When an O atom (in C5H7O2; bonded to C, and to Y of the surface; accepting an H bond from O) of reacted acetylacetone (enol) (split into C5H7O2 (on Y) and H (on O)) on OH-terminated bixbyite Y<sub>2</sub>O<sub>3</sub>(111) with a bridging OH density of 3.1 nm⁻² (coverage 0.52 per nm²) is calculated with r2SCAN on r2SCAN+rVV10 geometries (remark: other products may be lower), the initial-state Bader charge of O (no core hole) is -1.27 e, the Q<sub>Bader</sub> of O (final state, incl. core-hole charge) is -0.76 e and the screening electrons gained by the adsorbate with the core hole (Bader count, which overstates charge transfer) is 0.15.